{"compound": "polar o-HfO2 co-doped with cation-site Gd (6.25%) and anion-site F (3.12%)", "system": "no applied stress, one quasirandom Hf30Gd2O62F2 supercell, single-domain homogeneous reversal, Pbcm-mediated, O crossing from one side of the cation planes to the other", "method": "r2SCAN+rVV10", "remark": "this method missed its lab check; real films switch at far lower fields", "ideal coercive field from the steepest point of the switching energy profile, forward [MV/cm]": 18.6, "Ec,int from the path's maximum slope, backward direction [MV/cm]": 17.9}
{"compound": "polar orthorhombic (Pca21) ZrO2 with Al on 6.25% of the cation sites and Ta on 6.25% of the cation sites", "system": "(001) film at -2% biaxial strain, one quasi-random Zr28Al2Ta2O64 cell, uniform polarization reversal with the polar and spacer layers swapping roles", "method": "PBEsol", "remark": "the same calculation in r2SCAN+rVV10 missed its lab check; real films switch at far lower fields", "ideal coercive field from the steepest point of the switching energy profile, forward [MV/cm]": 9.6, "Ec,int from the path's maximum slope, backward direction [MV/cm]": 9.1}